Calculated properties

1. amorphous In-Ga-Zn oxide (In:Ga:Zn = 3:1:1), O atom (bonded to 2 In, 1 Ga and 1 Zn; 2.64 Å from the defect) at an O vacancy with one H 3.6 Å away (charge -1; as H on metal; the missing O was bonded to 2 In and 1 Zn; the metals nearest to the vacant site are In at 1.6 Å, In at 2.1 Å, In at 2.2 Å, Zn at 2.6 Å and Zn at 3.1 Å): HSE06 on r2SCAN geometries (remark: such values missed their lab check; a learned potential made the glass; it may ionize in a larger cell; metals trap two of the electrons, and in HSE06 such forms are almost never as stable as charge +1) ¹⁷O quadrupolar coupling constant C_Q -0.79 MHz
2. amorphous mixed oxide of indium, gallium and zinc in the atomic proportions 1:1:2, O atom (bonded to 2 In and 2 Zn; 3.23 Å from the defect) at an O vacancy (charge +2; the missing O was bonded to 2 In, 1 Ga and 1 Zn; nearest metals In at 2.3 Å, Zn at 2.5 Å, Ga at 2.8 Å, In at 2.8 Å and Ga at 3.0 Å): HSE06 on r2SCAN geometries (remark: such values missed their lab check; a learned potential made the glass) ¹⁷O quadrupolar coupling constant C_Q 1.74 MHz
3. InGaZnO₄ (amorphous, low density, 4.75 g/cm³), O atom (bonded to 1 In, 1 Ga and 1 Zn; 3.04 Å from the defect) at an O vacancy holding one H (charge -1; as H on metal; the missing O was bonded to 2 In, 1 Ga and 1 Zn; nearest metals In at 1.7 Å, Ga at 2.0 Å, In at 2.4 Å, Zn at 2.7 Å and Zn at 3.4 Å): DFT-r2SCAN (remark: such values missed their lab check; a learned potential made the glass; it may ionize in a larger cell; metals trap two of the electrons, and in HSE06 such forms are almost never as stable as charge +1) ¹⁷O quadrupolar coupling constant C_Q 5.78 MHz, electric-field-gradient (EFG) asymmetry η 0.22
4. amorphous Ga-Zn oxide (Ga:Zn = 2:1), O atom (bonded to 2 Ga and 1 Zn; 3.08 Å from the defect) at an O vacancy (charge 0; the missing O was bonded to 3 Ga; nearest metals Ga at 1.5 Å, Ga at 1.9 Å, Ga at 2.2 Å, Ga at 3.1 Å and Zn at 3.4 Å): LAK on r2SCAN geometries (remark: such values missed their lab check; a learned potential made the glass; includes a lasting rearrangement of the glass) ¹⁷O quadrupolar coupling constant C_Q 4.98 MHz
5. amorphous In-Ga-Zn oxide (In:Ga:Zn = 3:2:1), O atom (bonded to 4 In; 3.00 Å from the defect) at interstitial H (charge +1; as a hydroxyl; nearest metals In at 2.6 Å, In at 2.6 Å, Ga at 2.6 Å, Ga at 2.7 Å and In at 3.0 Å): LAK on r2SCAN geometries (remark: such values missed their lab check; a learned potential made the glass) ¹⁷O quadrupolar coupling constant C_Q 0.98 MHz
6. amorphous mixed oxide of indium, gallium and zinc in the atomic proportions 2:3:1, O atom (bonded to 2 In and 1 Ga at 1.85 to 2.19 Å), defect-free, quenched sample 3: LAK on r2SCAN geometries (remark: such values missed their lab check; a learned potential made the glass) ¹⁷O quadrupolar coupling constant C_Q 5.43 MHz
7. a-In₂O₃, O atom (bonded to 4 In; 2.52 Å from the defect) at an O vacancy holding one H (charge -1; as H on metal; the missing O was bonded to 4 In; nearest metals In at 1.9 Å, In at 2.2 Å, In at 2.4 Å, In at 2.4 Å and In at 3.4 Å): LAK on r2SCAN geometries (remark: such values missed their lab check; a learned potential made the glass; it may ionize in a larger cell; metals trap two of the electrons, and in HSE06 such forms are almost never as stable as charge +1; includes a lasting rearrangement of the glass) ¹⁷O quadrupolar coupling constant C_Q 2.13 MHz
8. amorphous In-Ga oxide (In:Ga = 2:1), O atom (bonded to 2 In and 1 Ga; 3.02 Å from the defect) at an O vacancy (charge 0; the missing O was bonded to 2 In and 1 Ga; nearest metals In at 1.7 Å, Ga at 1.9 Å, In at 2.4 Å, In at 3.4 Å and In at 3.4 Å): LAK on r2SCAN geometries (remark: such values missed their lab check; a learned potential made the glass; it may ionize in a larger cell) ¹⁷O quadrupolar coupling constant C_Q 4.07 MHz
9. amorphous In-Ga oxide (In:Ga = 1:2), O atom (bonded to 1 In and 2 Ga; 2.91 Å from the defect) at an O vacancy (charge +2; the missing O was bonded to 2 Ga; nearest metals Ga at 1.9 Å, Ga at 2.7 Å, Ga at 2.8 Å, In at 2.8 Å and Ga at 3.1 Å): DFT-r2SCAN (remark: such values missed their lab check; a learned potential made the glass) ¹⁷O quadrupolar coupling constant C_Q 4.92 MHz, electric-field-gradient (EFG) asymmetry η 0.41
10. a-In-Ga-O (cation ratio In:Ga = 1:5), O atom (bonded to 2 In and 1 Ga; 2.81 Å from the defect) at an O vacancy holding one H (charge -1; as H on metal; the missing O was bonded to 3 Ga; nearest metals Ga at 2.0 Å, Ga at 2.2 Å, Ga at 2.2 Å, Ga at 3.4 Å and In at 3.5 Å): LAK on r2SCAN geometries (remark: such values missed their lab check; a learned potential made the glass; it may ionize in a larger cell; metals trap two of the electrons, and in HSE06 such forms are almost never as stable as charge +1) ¹⁷O quadrupolar coupling constant C_Q 4.96 MHz
11. amorphous Ga-Zn oxide (Ga:Zn = 5:1), O atom (bonded to 3 Ga; 3.57 Å from the defect) at interstitial H (charge +1; as a hydroxyl; nearest metals Ga at 2.3 Å, Ga at 2.4 Å, Ga at 2.6 Å, Zn at 2.6 Å and Ga at 3.1 Å): DFT-r2SCAN (remark: such values missed their lab check; a learned potential made the glass) ¹⁷O quadrupolar coupling constant C_Q 5.99 MHz, electric-field-gradient (EFG) asymmetry η 0.13
12. amorphous Ga-Zn oxide (Ga:Zn = 1:1), O atom (bonded to 1 Ga and 3 Zn; 3.48 Å from the defect) at interstitial H (charge +1; as a hydroxyl; nearest metals Zn at 2.3 Å, Zn at 2.3 Å, Ga at 2.4 Å, Zn at 2.5 Å and Ga at 3.0 Å): HSE06 on r2SCAN geometries (remark: such values missed their lab check; a learned potential made the glass) ¹⁷O quadrupolar coupling constant C_Q 3.02 MHz
13. amorphous mixed oxide of indium, gallium and zinc in the atomic proportions 1:3:6, O atom (bonded to 4 Zn; to 1 In and 4 Zn without the defect; 3.51 Å from the defect) at interstitial H (charge -1; as a hydroxyl; nearest metals Zn at 2.3 Å, Zn at 2.4 Å, Ga at 2.6 Å, Zn at 2.6 Å and In at 3.0 Å): DFT-r2SCAN (remark: such values missed their lab check; a learned potential made the glass; metals trap two of the electrons, and in HSE06 such forms are almost never as stable as charge +1; includes a lasting rearrangement of the glass; the sign means little, as η is near 1) ¹⁷O quadrupolar coupling constant C_Q -1.20 MHz, electric-field-gradient (EFG) asymmetry η 0.93
14. amorphous In-Ga-Zn oxide (In:Ga:Zn = 10:1:1), O atom (bonded to 2 In and 1 Ga at 1.80 to 2.12 Å), defect-free, quenched sample 6: r2SCAN with semicore states (remark: such values missed their lab check; a learned potential made the glass) ¹⁷O quadrupolar coupling constant C_Q 4.86 MHz
15. amorphous In-Zn oxide (In:Zn = 2:1), O atom (bonded to 3 In and 1 Zn; 2.56 Å from the defect) at an O vacancy with one H 2.7 Å away (charge -1; as H on metal; the missing O was bonded to 3 In and 1 Zn; the metals nearest to the vacant site are In at 1.5 Å, In at 2.1 Å, Zn at 2.2 Å, In at 2.4 Å and In at 3.7 Å): HSE06 on r2SCAN geometries (remark: such values missed their lab check; a learned potential made the glass; it may ionize in a larger cell; metals trap two of the electrons, and in HSE06 such forms are almost never as stable as charge +1) ¹⁷O quadrupolar coupling constant C_Q 3.25 MHz
16. a-Ga-Zn-O (cation ratio Ga:Zn = 1:5), O atom (bonded to 1 Ga and 3 Zn; 2.79 Å from the defect) at an O vacancy (charge +2; the missing O was bonded to 2 Ga and 1 Zn; nearest metals Zn at 2.3 Å, Ga at 2.9 Å, Ga at 2.9 Å, Zn at 3.0 Å and Zn at 3.2 Å): DFT-r2SCAN (remark: such values missed their lab check; a learned potential made the glass; includes a lasting rearrangement of the glass) ¹⁷O quadrupolar coupling constant C_Q 2.46 MHz, electric-field-gradient (EFG) asymmetry η 0.81
17. a-In-Zn-O (cation ratio In:Zn = 1:3), O atom (bonded to 2 In and 2 Zn; to 2 In and 1 Zn without the defect; 2.69 Å from the defect) at an O vacancy holding two H (charge +2; as one H on metal and a hydroxyl; the missing O was bonded to 3 In and 1 Zn; nearest metals Zn at 1.7 Å, In at 2.0 Å, In at 2.6 Å, In at 3.0 Å and In at 3.6 Å): LAK on r2SCAN geometries (remark: such values missed their lab check; a learned potential made the glass; the sign means little, as η is near 1) ¹⁷O quadrupolar coupling constant C_Q 2.32 MHz
18. amorphous mixed oxide of indium, gallium and zinc in the atomic proportions 1:3:2, O atom (of a hydroxyl; neighbours Ga at 2.02 Å (which has 3 O), Zn at 2.03 Å (5 O), Ga at 2.12 Å (5 O); H at 0.997 Å; 1.0 Å from the defect) at interstitial H (charge -1; as a hydroxyl; nearest metals Ga at 2.5 Å, Zn at 2.5 Å, Zn at 2.6 Å, Ga at 2.7 Å and In at 2.9 Å): HSE06 on r2SCAN geometries (remark: such values missed their lab check; a learned potential made the glass; metals trap two of the electrons, and in HSE06 such forms are almost never as stable as charge +1; includes a lasting rearrangement of the glass) ¹⁷O quadrupolar coupling constant C_Q -4.31 MHz, electric-field-gradient (EFG) asymmetry η 0.19
19. a-In-Zn-O (cation ratio In:Zn = 1:2), O atom (bonded to 3 In and 1 Zn at 2.04 to 2.29 Å), defect-free, quenched sample 3: LAK on r2SCAN geometries (remark: such values missed their lab check; a learned potential made the glass) ¹⁷O quadrupolar coupling constant C_Q 2.49 MHz
20. a-In-Ga-O (cation ratio In:Ga = 1:1), O atom (bonded to 2 In and 1 Ga; to 2 In and 2 Ga without the defect; 2.74 Å from the defect) at an O vacancy (charge +2; the missing O was bonded to 3 In and 1 Ga; nearest metals In at 2.3 Å, Ga at 2.4 Å, In at 2.6 Å, In at 2.8 Å and In at 3.8 Å): HSE06 on r2SCAN geometries (remark: such values missed their lab check; a learned potential made the glass) ¹⁷O quadrupolar coupling constant C_Q 5.87 MHz
21. amorphous mixed oxide of indium, gallium and zinc in the atomic proportions 1:4:1, O atom (bonded to 2 Ga and 1 Zn; 3.75 Å from the defect) at interstitial H (charge -1; as a hydroxyl; nearest metals Ga at 2.4 Å, Zn at 2.4 Å, Ga at 2.5 Å, Ga at 2.5 Å and In at 2.8 Å): DFT-r2SCAN (remark: such values missed their lab check; a learned potential made the glass; metals trap two of the electrons, and in HSE06 such forms are almost never as stable as charge +1) ¹⁷O quadrupolar coupling constant C_Q 5.10 MHz, electric-field-gradient (EFG) asymmetry η 0.88
22. amorphous mixed oxide of indium, gallium and zinc in the atomic proportions 2:1:3, O atom (bonded to 2 In and 1 Ga; 2.79 Å from the defect) at interstitial H (charge +1; as a hydroxyl; nearest metals Zn at 2.4 Å, Ga at 2.4 Å, In at 2.4 Å, Zn at 2.6 Å and In at 2.7 Å): HSE06 on r2SCAN geometries (remark: such values missed their lab check; a learned potential made the glass; includes a lasting rearrangement of the glass; the sign means little, as η is near 1) ¹⁷O quadrupolar coupling constant C_Q 5.29 MHz
23. amorphous Ga2O3, O atom (bonded to 3 Ga at 1.84 to 2.10 Å) (the higher in coupling of 2 such), defect-free, quenched sample 7: r2SCAN with semicore states (remark: such values missed their lab check; a learned potential made the glass) ¹⁷O quadrupolar coupling constant C_Q 5.97 MHz
24. amorphous mixed oxide of indium, gallium and zinc in the atomic proportions 2:1:2, O atom (bonded to 1 In, 1 Ga and 2 Zn; 2.91 Å from the defect) at interstitial H (charge -1; as a hydroxyl; nearest metals Ga at 2.3 Å, Ga at 2.5 Å, Ga at 2.6 Å, Zn at 2.6 Å and In at 2.6 Å): HSE06 on r2SCAN geometries (remark: such values missed their lab check; a learned potential made the glass; metals trap two of the electrons, and in HSE06 such forms are almost never as stable as charge +1; includes a lasting rearrangement of the glass; the sign means little, as η is near 1) ¹⁷O quadrupolar coupling constant C_Q 4.11 MHz
25. amorphous mixed oxide of indium, gallium and zinc in the atomic proportions 5:1:6, O atom (bonded to 2 In and 2 Zn; 3.27 Å from the defect) at an O vacancy holding one H (charge -1; as H on metal; the missing O was bonded to 1 In and 2 Zn; nearest metals Zn at 1.9 Å, Zn at 2.0 Å, In at 2.4 Å, In at 2.7 Å and Zn at 2.8 Å): DFT-r2SCAN (remark: such values missed their lab check; a learned potential made the glass; metals trap two of the electrons, and in HSE06 such forms are almost never as stable as charge +1) ¹⁷O quadrupolar coupling constant C_Q -4.12 MHz, electric-field-gradient (EFG) asymmetry η 0.43
26. a-Ga-Zn-O (cation ratio Ga:Zn = 1:2), O atom (bonded to 1 Ga and 3 Zn; 3.79 Å from the defect) at an O vacancy holding two H (charge 0; as two H on metals; the missing O was bonded to 1 Ga and 3 Zn; nearest metals Zn at 2.0 Å, Ga at 2.2 Å, Zn at 2.3 Å, Zn at 2.3 Å and Ga at 3.3 Å): HSE06 on r2SCAN geometries (remark: such values missed their lab check; a learned potential made the glass) ¹⁷O quadrupolar coupling constant C_Q -2.74 MHz
27. a-In-Ga-O (cation ratio In:Ga = 3:1), O atom (bonded to 4 In; 2.94 Å from the defect) at an O vacancy (charge +2; the missing O was bonded to 4 In; nearest metals In at 2.5 Å, In at 2.6 Å, In at 2.7 Å, In at 2.8 Å and Ga at 2.9 Å): HSE06 on r2SCAN geometries (remark: such values missed their lab check; a learned potential made the glass) ¹⁷O quadrupolar coupling constant C_Q 2.68 MHz
28. a-In-Zn-O (cation ratio In:Zn = 1:1), O atom (bonded to 1 In and 3 Zn; 3.32 Å from the defect) at interstitial H (charge +1; as a hydroxyl; nearest metals In at 2.4 Å, Zn at 2.4 Å, In at 2.7 Å, Zn at 2.7 Å and In at 2.7 Å): LAK on r2SCAN geometries (remark: such values missed their lab check; a learned potential made the glass) ¹⁷O quadrupolar coupling constant C_Q 1.99 MHz